Simulation summary

Formula & Symmetry & Method & Remark & Magnetic moment [μB per atom] \\
\hline
neodymium oxytelluride & I4/mmm, No. 139 & hybrid DFT (HSE06) & 4f moments left out & 0.00 \\
2H-niobium disulfide & - & rev-vdW-DF2 & - & 0.00 \\
GaAl$_2$N$_3$ & Cm, No. 8 & r²SCAN+rVV10 & - & 0.00 \\
GaTa3O9 & Pmc21 & r²SCANh & - & 0.00 \\
Ho$_3$Pt$_7$Ge$_4$ & C2/m, No. 12 & DFT (r2SCAN) & 4f moments left out & 0.00 \\
InCrF$_6$ & R$\bar{3}$, No. 148 & hybrid DFT (HSE06) & the magnetic order is undecided & 0.38 \\
BaSiO3 & C2/c & DFT (r2SCAN) & - & 0.00 \\
ScSeS & P-1 & r²SCAN+rVV10 & - & 0.00 \\
TiTeS & P21/m & r²SCAN+D4 & - & 0.00 \\
Sm$_2$TlH$_2$ & I4/mmm, No. 139 & DFT (r2SCAN) & 4f moments left out & 0.00 \\
Mg$_2$B & Fm$\bar{3}$m, No. 225 & DFT (r2SCAN) & - & 0.00 \\
Ba$_5$Bi$_3$O & I4/mcm, No. 140 & hybrid DFT (HSE06) & the magnetic order is undecided & 0.00 \\